Simulation summary

| formula | system | theory | Hirshfeld partial charge on indium [e] | Hirshfeld charge on each Cl atom [e] | Hirshfeld charge of the N(SiMe₃)₂ ligand [e] |
|---|---|---|---|---|---|
| gaseous InCl2(hmds) | name: (bis(trimethylsilyl)amido)dichloroindium | ωB97X-D3(BJ) | 0.63 | -0.26 | -0.11 |